DFT results

optB88-vdW//rev-vdW-DF2 predicts that SiH₂Cl on Si-terminated tetragonal MoSi₂(112) with 1.8 C₆H₆ nm⁻² preadsorbed (1.65 nm² cell) (remark: the same calculation in rev-vdW-DF2 missed its lab check on clean surfaces; an adsorbed state may be short-lived; the clean surface's cell may differ in width) has a change in adsorption energy relative to the clean surface (positive = weaker binding) of 0.09 eV.
RPBE//rev-vdW-DF2 gives MoBr₄* on C₂H₅-precovered Mo(110), 3.6 C₂H₅ nm⁻² (1.12 nm² cell) (remark: the same calculation in rev-vdW-DF2 missed its lab check on clean surfaces; an adsorbed state may be short-lived; it may split as it lands) a change in adsorption energy relative to the clean surface (positive = weaker binding) of 2.01 eV.
optB88-vdW//rev-vdW-DF2 gives CH₃CH₂OH on Ru(0001) with 1.9 chd nm⁻² preadsorbed (1.59 nm² cell, chd: 1,3-cyclohexadiene) (remark: the same calculation in rev-vdW-DF2 missed its lab check on clean surfaces; the clean surface's cell may differ in width) a change in adsorption energy relative to the clean surface (positive = weaker binding) of 0.05 eV.
rev-vdW-DF2 gives Rh(hfac)(CO)2 adsorbed on Rh(111) precovered with 11.4 Al per nm² (1.57 nm² cell, hfac: hexafluoroacetylacetonate) (remark: this method missed its lab check on clean surfaces; the surface itself rearranges; it may split as it lands; the layer has a lower arrangement that the search missed; the search may have missed a lower arrangement of the layer; it binds differently on the clean surface) a change in adsorption energy relative to the clean surface (positive = weaker binding) of -1.99 eV.
r2SCAN+rVV10//rev-vdW-DF2 gives Ir(EtCp)(chd) adsorbed on Ir(211) precovered with 7.7 NH per nm² (1.82 nm² cell, chd: 1,3-cyclohexadiene) (remark: the same calculation in rev-vdW-DF2 missed its lab check on clean surfaces; an adsorbate's ring lies on the surface, and has nearly left its metal; it binds differently on the clean surface) a change in adsorption energy relative to the clean surface (positive = weaker binding) of 3.01 eV.
optB88-vdW//rev-vdW-DF2 gives SiH2CH3 adsorbed on Si-terminated CoSi2(111) precovered with 1.3 iPr-amd per nm² (1.49 nm² cell, iPr-amd: N,N'-diisopropylacetamidinate) (remark: the same calculation in rev-vdW-DF2 missed its lab check on clean surfaces; the clean surface's cell may differ in width) a change in adsorption energy relative to the clean surface (positive = weaker binding) of 0.24 eV.
rev-vdW-DF2 predicts that Si₂H₆ adsorbed on silicon-terminated IrSi(011) (lattice axes b < a < c) with a precoverage of 7.6 Si per nm² (1.57 nm² cell) (remark: this method missed its lab check on clean surfaces; an adsorbed state may be short-lived; it may split as it lands; it binds differently on the clean surface) has a change in adsorption energy relative to the clean surface (positive = weaker binding) of 0.00 eV.
RPBE//rev-vdW-DF2 gives AlH3(N(CH3)3) adsorbed on Al/Ni-terminated NiAl(110) precovered with 3.0 (EtCp) per nm² (1.64 nm² cell) (remark: the same calculation in rev-vdW-DF2 missed its lab check on clean surfaces; the clean surface's cell may differ in width) a change in adsorption energy relative to the clean surface (positive = weaker binding) of 1.00 eV.
optB88-vdW//rev-vdW-DF2 predicts that CH₃ adsorbed on a Co/Si-terminated CoSi(100) slab already carrying 1.3 iPr-amd per nm² (1.56 nm² cell, iPr-amd: N,N'-diisopropylacetamidinate) (remark: the same calculation in rev-vdW-DF2 missed its lab check on clean surfaces; the clean surface's cell may differ in width) has a change in adsorption energy relative to the clean surface (positive = weaker binding) of 0.12 eV.